DFT results

According to r2SCAN+rVV10, KAs₄O₆(N₃) in P6/mmm, #191 has a volume per atom of 15.6 A^3/atom. According to r2SCAN+rVV10, LiSc3Pt4 in Im-3m has a heat of formation of -1.11 eV/atom. According to DFT (r2SCAN), Ca₂ZrO₄ (130) in Pbam, #55 has an E_surf of 1.26 J m-2. According to the study of adsorption in the RPA (on RPBE's orbitals and r2SCAN's structures), the (010) surface of AgMg2InS4 in Pmn21 (sites: 1) has an adsorption energy of CO in the random phase approximation of -0.34 eV. According to DFT (r2SCAN), Sb in dilute solid solution in PtGe₆₄ in R-3m, #166 has a Sb solution enthalpy of 0.83 eV, a Sb solution enthalpy at saturation of 1.21 eV and a volume change per Sb solute atom of 16.1 Å³. At the DFT (PBEsol) level, Cr₃B₂ in P4/mbm, #127 shows a B0 of 322 GPa. According to r2SCAN+rVV10, Ba₃Cu₁₁ in Immm, #71 has a heat of formation of 0.03 eV/atom. According to r2SCAN+rVV10, Cu₈Ge₃ in C2/m, #12 has a G of 43 GPa and an elastic modulus (E) of 118 GPa. According to DFT (r2SCAN), Sr2Sc2O5 in Pbam has a G of 45 GPa and an elastic modulus (E) of 118 GPa. At the DFT (r2SCAN) level, Y₂Ni₂In (201) in P4/mbm, #127 shows an adsorption energy E_ads of O at the r2SCAN level of -2.035 eV. At the DFT (r2SCAN) level, Hf₂NiP in P2₁/m, #11 shows a volume per atom of 16.1 A^3/atom. According to r2SCAN, averaged at 300 K, over all directions, ZnAlAsS in R3m, #160 has an average hole effective mass of 0.54 m₀. At the hybrid DFT (HSE06) level, Al₃₁BN₃₂ in P-43m, #215 shows a calculated band gap of 4.52 eV. According to DFT (PBEsol), La₃Ga₅O₁₂ in Ia-3d, #230 (face: (0 0 1)) has a γ_(001) for the most stable termination of 1.041 J m-2. At the DFT (r2SCAN) level, the (20-1) surface of Sc3Pt7Si4 in C2/m shows an E_surf of 1.52 J m-2. At the r2SCAN+rVV10 level, PtSe (101) in P4₂/mmc, #131 shows a VBM depth below vacuum of 5.36 eV. According to derived from HSE06, and from the study of doping limits (r2SCAN, against HSE06's band edges), Lu₂Pt₂O₇ in Fd-3m, #227 has an energy difference between the n-type and p-type doping limits of 4.10 eV. At the r2SCAN, against HSE06's band edges level, Asᵢ in cubic pyrochlore Ca₂Ta₂O₇ shows a donor level below the CBM of 1.27 eV, an acceptor level above the VBM of 2.48 eV and an ionisation energy of the defect's deepest level with respect to the closer band edge of 1.64 eV. At the DFT (r2SCAN) level, CsCl-type SrO shows a theoretical density of 5.76 g cm⁻³, a formation energy with respect to competing phases of 381 meV per atom and an E_coh per atom of 4.91 eV/atom. Measurements on SrO (Fm-3m) find a cohesive energy of 5.2 eV per atom (atomization enthalpy at 298 K, from measured heats, thermochemical cycle). Measurements on SrO (rock-salt, Fm-3m) find a density of 5.1 g/cm³. According to DFT (r2SCAN), HfNbC in Pnma has a G of 119 GPa and an elastic modulus (E) of 296 GPa. According to r2SCAN+rVV10, Mn₂NbS₆ in C2/m, #12 has a G of 22 GPa and an elastic modulus (E) of 56 GPa. According to hybrid DFT (HSE06), Ca2BiScO6 in P21/c has a magnetic moment per atom of 0.00 Bohr magnetons per atom. At the DD-r2SCANH with spin-orbit coupling level, Li₂Mo₃S₄ in P1, #1 shows a calculated band gap of 2.09 eV. According to DD-r2SCANH with spin-orbit coupling, CuC₂H₄SI in P4/n, #85 has a calculated band gap of 3.51 eV.